Computed values

[r2SCAN ΔSCF on r2SCAN+rVV10 geometries] pristine anatase TiO2(101), surface Ti atom (bonded to 5 O, and to N of the adsorbate; 0.6 Å below the adsorbate-free surface's top heavy atom; one of 3 alike) beside the adsorbed product of the step Ta(NMe2)5 → Ta(NMe2)4* + NMe2*, coverage 0.86 per nm² (remark: its lab check passed, but had no case like this; the product may have lower forms; less sure for a transition metal in a compound): initial-state term of ΔEB(Ti 2p3/2) relative to the substrate line = -0.13 eV